r2SCAN on HSE06 geometries predicts that C on the Al site complexed with Mg on the Al site in corundum (aluminium oxide) (Q = +2, S = 1, ~C1) has a summed spin population Σρ(Al) of -0.03 electrons, a summed spin population Σρ(C) of 0.00 electrons, a summed spin population Σρ(Mg) of 0.00 electrons and a summed spin population Σρ(O) of 2.03 electrons.
DD-PBE0 on HSE06 geometries predicts that Li on Al's site next to O on N's site in wurtzite AlN (space group P63mc) (charge 0, spin 1/2, about Cs symmetry) has a summed spin population Σρ(Al) of 0.00 electrons, a summed spin population Σρ(Li) of 0.02 electrons, a summed spin population Σρ(N) of 0.97 electrons and a summed spin population Σρ(O) of 0.00 electrons.